According to r²SCAN, monoclinic SrFe3Ge4O12 [C2] has a calculated lowest unoccupied minus highest occupied band energy on the Brillouin-zone sampling grid (can exceed the band gap, 0 if smaller than 0.1 eV) of 0.00 eV.
At the PBE+U level, hexagonal Cs3V2F9 [P6_3/mmc] shows a calculated lowest unoccupied minus highest occupied band energy on the Brillouin-zone sampling grid (can exceed the band gap, 0 if smaller than 0.1 eV) of 2.29 eV.
According to GGA-PBE, Rh3Ni2Al2P [Pbam] has a calculated lowest unoccupied minus highest occupied band energy on the Brillouin-zone sampling grid (can exceed the band gap, 0 if smaller than 0.1 eV) of 0.00 eV.
At the r²SCAN level, monoclinic PbV3O7 [P2_1/m] shows a calculated lowest unoccupied minus highest occupied band energy on the Brillouin-zone sampling grid (can exceed the band gap, 0 if smaller than 0.1 eV) of 0.00 eV.
According to PBE+U, trigonal Mn2Fe2Ta2O9 [P-3c1] has a calculated lowest unoccupied minus highest occupied band energy on the Brillouin-zone sampling grid (can exceed the band gap, 0 if smaller than 0.1 eV) of 3.01 eV.
According to r²SCAN, orthorhombic erbium cobaltite (remark: 4f levels left out) has a calculated lowest unoccupied minus highest occupied band energy on the Brillouin-zone sampling grid (can exceed the band gap, 0 if smaller than 0.1 eV) of 1.03 eV.
According to PBE+U, rhombohedral Li2NiCr3O8 [R-3m] has a calculated lowest unoccupied minus highest occupied band energy on the Brillouin-zone sampling grid (can exceed the band gap, 0 if smaller than 0.1 eV) of 0.62 eV.
According to PBE+U, monoclinic Cr3NiP4O16 [Pm] has a calculated lowest unoccupied minus highest occupied band energy on the Brillouin-zone sampling grid (can exceed the band gap, 0 if smaller than 0.1 eV) of 0.00 eV.
According to GGA-PBE, hexagonal Pr2Cr3Mn9P7 [P-6] (remark: 4f levels left out) has a calculated lowest unoccupied minus highest occupied band energy on the Brillouin-zone sampling grid (can exceed the band gap, 0 if smaller than 0.1 eV) of 0.00 eV.
According to r²SCAN, Ruddlesden–Popper Sr3V2O7 [I4/mmm] has a calculated lowest unoccupied minus highest occupied band energy on the Brillouin-zone sampling grid (can exceed the band gap, 0 if smaller than 0.1 eV) of 0.00 eV.
According to GGA-PBE, orthorhombic SrMnZnSb2 [Pnma] has a calculated lowest unoccupied minus highest occupied band energy on the Brillouin-zone sampling grid (can exceed the band gap, 0 if smaller than 0.1 eV) of 0.13 eV.
At the PBE+U level, Sr2SmFe3O8 [P4/mmm] (remark: 4f levels left out) shows a calculated lowest unoccupied minus highest occupied band energy on the Brillouin-zone sampling grid (can exceed the band gap, 0 if smaller than 0.1 eV) of 1.42 eV.